Simulation summary

Formula & Case & Functional & Remark & Result \\
\hline
cyclo[CH(SiH$_{3}$)CHCHCHCH] adsorbate on the Ru/Si-terminated (110) facet of RuSi (CsCl type) & - & r²SCAN+rVV10//rev-vdW-DF2 & the same calculation in rev-vdW-DF2 missed its lab check & adsorbate binding energy (negative = attractive) -2.70 eV; ΔE$_{form}$ with SiH$_{4}$, CH$_{4}$ and H$_{2}$ gases as the energy reference 4.07 eV \\
adsorbed SiH$_{4}$ on bare Cu(100) & molecularly adsorbed at 0.99 per nm² & r²SCAN+rVV10 & this method missed its lab check; at best metastable, as a reacted form is lower in r2SCAN+rVV10 & electronic adsorption energy ΔE$_{ads}$, exothermic negative -0.78 eV \\
BuNH2 adsorbed on 4H-SiC(0001), with one OH on each top Si atom & coverage 1.02 per nm², intact & ωB97M-V//r²SCAN+rVV10 & not checked against measurements; an idealized termination & electronic adsorption energy ΔE$_{ads}$, exothermic negative -0.70 eV \\
HCHO adsorbed on an aluminum-terminated γ-TiAl(110) slab & - & rev-vdW-DF2 & this method missed its lab check & adsorbate binding energy (negative = attractive) -2.15 eV; ΔE$_{form}$ with CH$_{4}$, H$_{2}$O and H$_{2}$ gases as the energy reference 0.19 eV \\
atomic H adsorbed on W(110), with half a layer of O in threefold hollows (2×1) & 0.88/nm² coverage & RPBE & not checked against measurements & electronic adsorption energy ΔE$_{ads}$, exothermic negative -2.63 eV; E(adsorbate/surface) − E(surface) − ½E(H$_{2}$) -0.34 eV \\
SF$_{6}$ on 2×1-reconstructed Si$_{0.5}$Ge$_{0.5}$(100) with both atoms of each dimer capped by one H & molecularly adsorbed at 0.82 per nm² & HSE06-D3//r²SCAN+rVV10 & not checked against measurements; one random arrangement of the alloy; at best metastable, as a reacted form is lower in r2SCAN+rVV10 & electronic adsorption energy ΔE$_{ads}$, exothermic negative -0.25 eV \\
surface-bound CH$_{2}$NH on aluminum-terminated Al$_{3}$Ta(110) & - & RPBE//rev-vdW-DF2 & the same calculation in rev-vdW-DF2 missed its lab check & adsorbate binding energy (negative = attractive) -0.81 eV; ΔE$_{form}$ with CH$_{4}$, NH$_{3}$ and H$_{2}$ gases as the energy reference 1.65 eV \\
Al(CH2CHCH2)(N(CH3)2)2 adsorbed on Al/Co-terminated CoAl(110) & - & rev-vdW-DF2 & this method missed its lab check; the program warned about an electronic state & adsorbate binding energy (negative = attractive) -3.39 eV; formation energy taking Al(s), CH$_{4}$(g), NH$_{3}$(g) and H$_{2}$(g) as the reference states 3.28 eV \\
Ir(EtCp)(cod) adsorbed on Ir(111) precovered with 5.6 NH per nm² & 1.61 nm² cell, cod: 1,5-cyclooctadiene & RPBE//rev-vdW-DF2 & the same calculation in rev-vdW-DF2 missed its lab check on clean surfaces; the layer has a lower arrangement that the search missed; the search may have missed a lower arrangement of the layer & adsorbate binding energy (negative = attractive) 0.46 eV \\
Ta(NtBu)(NEt2)3 adsorbed on Si(100)-(2×1), with one Cl on each dimer atom & molecularly adsorbed at 0.42 per nm² & RPBE-D3//r²SCAN+rVV10 & not checked against measurements; the gap nearly closes, so it's sensitive to the cell and method & electronic adsorption energy ΔE$_{ads}$, exothermic negative -0.66 eV \\
trimethyl(pyrrolidino)silane adsorbed on hydroxylated α-Al2O3(0001), with 15.3 bridging OH per nm² & molecularly adsorbed at 0.73 per nm² & rev-vdW-DF2//r²SCAN+rVV10 & not checked against measurements & electronic adsorption energy ΔE$_{ads}$, exothermic negative -0.79 eV \\
CF4 adsorbed on amorphous SiO2 with 4.1 OH per nm² & coverage 0.69 per nm², intact & rev-vdW-DF2//r²SCAN+rVV10 & the same calculation in r2SCAN+rVV10 missed its lab check; one small patch, and a learned potential made the glass; the surface is metastable, as it has a lower form & electronic adsorption energy ΔE$_{ads}$, exothermic negative -0.27 eV \\